When AuBr (P4<sub>2</sub>/ncm, no. 138) (+2% uniaxial strain parallel to [100]) is calculated with HSE06@PBE, the computed energy gap is 2.43 eV. We ran HSE03 on a freestanding sheet of ordered MoSe<sub>0.5</sub>S<sub>1.5</sub> (+1.6% in-plane biaxial strain) and found that its computed energy gap is 1.93 eV.